With HSE06, we obtain for hydrogen interstitial in low-density a-InGaZnO₄ with a density of 5.24 g cm⁻³ (E_F at CBM, ½H₂ as reference state, 168-atom structure no. 5) (remark: a learned potential made the glass; not checked against measurements) a minimum formation energy among the sites for charge +1 of -0.88 eV, a formation energy at the most stable site in charge state -1 (hydride only at charge -1) of 0.48 eV and a ΔE_f of OH adjacent to two trapped electrons at its lowest-energy site (q = -1) of -0.07 eV.